Simulation summary

InNa2Pb (Pmmm, No. 47) by r²SCAN+rVV10, for the best-conducting or the mean polarisation → energy ħω_pl of the lowest plasma resonance (highest-conductivity or mean polarisation) 3.30 eV
CaIn2Te4 (R-3m, No. 166) by r²SCAN+rVV10 → splitting between the top two valence bands at the VBM 0.00 eV, smallest vertical gap to the next band up among states near the conduction band edge 0.84 eV, minimum VB1–VB2 splitting over states near the VBM 0.00 eV
Li4CdAs2 (Pmm2) by G0W0 with spin-orbit coupling → calculated band gap E_g 1.65 eV
SrCu2O2 (I41/amd) by DFT (r2SCAN) → cell volume per atom 14.6 Å³ per atom